First-principles data

Task: estimate the HSE06 result for the neutral nitrogen self-interstitial in orthorhombic TiW$_{3}$N$_{4}$ (space group Imm2) (32-atom cell, from the pure elements) (remark: doubtful: it includes the strain energy of another functional's geometry).
Answer: formation energy 3.99 eV

Task: estimate the BEEF-vdW result for a neutral vacant phosphorus site in rock-salt ScP (32-atom cell, P-rich) (remark: doubtful: it includes the strain energy of another functional's geometry).
Answer: formation energy 2.92 eV

Q: What does HSE06 give for a neutral vacant hafnium site in hexagonal HfZrCGe (space group P$\bar{6}$m2) (32-atom cell, from the pure elements) (remark: doubtful: it includes the strain energy of another functional's geometry)?
A: The formation energy is 4.81 eV.

Q: What does PBEsol give for the neutral phosphorus self-interstitial in rhombohedral In$_{7}$P$_{6}$Sb (space group R3m) (42-atom cell, from the pure elements)?
A: The formation energy is 1.82 eV.

Task: estimate the PBEsol result for a neutral indium antisite on the phosphorus site (site 3 of 7) in rhombohedral InGa$_{4}$Al$_{2}$P$_{7}$ (space group R3m) (42-atom cell, from the pure elements) (remark: doubtful: it relaxed to a cell whose proportions differ from the given one's by over 8%).
Answer: formation energy 3.83 eV

Q: What does rev-vdW-DF2 give for a neutral vacant germanium site (next to 5 Ge, 1 Nb and 4 Ti) in orthorhombic Ti$_{3}$NbGe$_{8}$ (space group C222) (24-atom cell, from the pure elements) (remark: doubtful: it includes the strain energy of another functional's geometry)?
A: The formation energy is 1.41 eV.

Task: estimate the r2SCAN result for a neutral vacant copper site in hexagonal Ba$_{4}$Mg$_{2}$RhCu (space group P$\bar{6}$m2) (32-atom cell, from the pure elements) (remark: doubtful).
Answer: formation energy 0.43 eV

Q: What does r2SCAN give for a neutral zinc antisite on the carbon site in hexagonal V$_{4}$ZnC$_{2}$S (space group P$\bar{6}$m2) (32-atom cell, from the pure elements)?
A: The formation energy is 4.94 eV.